Computed values

Within HISS, Cl_i defect in amorphous In-Ga-Zn oxide, cation ratio In:Ga:Zn = 1:4:1 (relative to ½Cl2 with E_F at the conduction band minimum, for a site whose q = -1 configuration is chloride, Cl bridging two Zn atoms at 2.24 and 2.50 Å) (remark: a learned potential made the glass; not checked against measurements; one site in one model) is found to have a formation energy (charge -1) of -2.44 eV.